1. the gas-phase dissociative ionization e⁻ + RhMeF → RhMe + F⁺ + 2 e⁻: ωB97M-V//ωB97X-D3(BJ) (remark: not checked against measurements; a ground state's spin is unsure) 0 K thermochemical threshold energy 21.31 eV
2. dissociative electron ionisation of an isolated HN₃ molecule into N₂⁺, neutral NH and 2 outgoing electrons, parent molecule: hydrazoic acid: r2SCAN-D4//ωB97X-D3(BJ) 0 K thermochemical threshold energy 16.62 eV
3. gas-phase dissociative electron attachment e⁻ + SnMe2(NH2) → SnMe2 + NH2⁻: B2GP-PLYP-D3(BJ)//ωB97X-D3(BJ) (remark: not checked against measurements) 0 K thermochemical threshold energy 1.41 eV
4. loss of Cl⁻ from AsCl₃ on gas-phase electron attachment to leave neutral AsCl₂: B2GP-PLYP-D3(BJ)//ωB97X-D3(BJ) (remark: not checked against measurements) 0 K thermochemical threshold energy -0.41 eV